Simulation summary

* Ni₁₂Sb₃As₂ (space group P2/m), (101̄)-oriented surface: r2SCAN (remark: on (10−1), next to Ni) barrier to splitting adsorbed H2 in r2SCAN 0.31 eV, transition-state energy for splitting H2 in r2SCAN -0.15 eV, energy of H2's fragments side by side in r2SCAN -0.56 eV
* MnRh2Ga2Al2 (space group R-3m), (01-15) surface: r2SCAN (remark: on (01−15), next to Rh) barrier to splitting adsorbed H2 in r2SCAN 0.09 eV, transition-state energy for splitting H2 in r2SCAN -0.28 eV